First-principles data

[GGA-PBEsol] TaAsSi (space group P3212): near-Fermi-level density of states (DOS, window half-width ≈ 0.2 eV) = 0.436 states/eV per atom
[GGA-PBEsol] HfN (space group P63/mmc): near-Fermi-level density of states (DOS, window half-width ≈ 0.2 eV) = 0.271 states/eV per atom, average electron speed at the Fermi level = 5.180 10⁵ m/s
[DFT-LDA] NbMo3 (space group #65), uniaxial strain ∥ [010]: +2%: near-Fermi-level density of states (DOS, window half-width ≈ 0.2 eV) = 0.520 states/eV per atom, average electron speed at the Fermi level = 7.075 10⁵ m/s
[r²SCAN] ScZrCu2 (space group Pm): near-Fermi-level density of states (DOS, window half-width ≈ 0.2 eV) = 0.652 states/eV per atom, average electron speed at the Fermi level = 2.396 10⁵ m/s
[SCAN] ZrMoC2 (space group #166), P = 9 GPa: near-Fermi-level density of states (DOS, window half-width ≈ 0.2 eV) = 0.292 states/eV per atom, average electron speed at the Fermi level = 5.435 10⁵ m/s
[GGA-PBEsol] TaSe2, free-standing 2D crystal, in the unit cell of TaS2: near-Fermi-level density of states (DOS, window half-width ≈ 0.2 eV) = 0.895 states/eV per atom
[AM05] NaTiNBr (space group #160) (remark: doubtful): near-Fermi-level density of states (DOS, window half-width ≈ 0.2 eV) = 0.375 states/eV per atom, spin polarisation in the vicinity of the Fermi level = 46.58 %
[GGA-PBEsol] AgSbO3 (space group #221) (remark: doubtful): near-Fermi-level density of states (DOS, window half-width ≈ 0.2 eV) = 0.171 states/eV per atom
[GGA-PBE] Mg5In (space group #189), uniaxial strain ∥ [0001]: +1.5%, transverse dimensions constant (remark: doubtful): near-Fermi-level density of states (DOS, window half-width ≈ 0.2 eV) = 0.466 states/eV per atom
[GGA-PBEsol] PtNiGeSi (space group #6), under biaxial strain of +1% in the (100) plane: near-Fermi-level density of states (DOS, window half-width ≈ 0.2 eV) = 0.282 states/eV per atom, energy difference ΔE with respect to the unstrained lattice = 2.091 meV/atom, mean in-plane stress σ∥ (positive = tensile) = 2.358 GPa
[GGA-PBEsol] ScZn3C2 (space group #191) (remark: doubtful): near-Fermi-level density of states (DOS, window half-width ≈ 0.2 eV) = 0.419 states/eV per atom
[GGA-PBE] TiNiSi4 (space group #166), uniaxial strain ∥ [11-20]: +0.5%: near-Fermi-level density of states (DOS, window half-width ≈ 0.2 eV) = 0.344 states/eV per atom